Simulation summary

Formula & Symmetry & System & Functional & Donor level (+/0) above E_v [eV] & Donor ionization energy (+/0) [eV] & Acceptor ionization energy (0/-) [eV] & Acceptor level (0/-) below E_c [eV] \\
\hline
ordered Mg0.25Cd0.75O & P-43m & Li substitutional on Mg (Li_{Mg}) & DD-RSH-CAM & 1.46 & 1.31 & 1.47 & 1.30 \\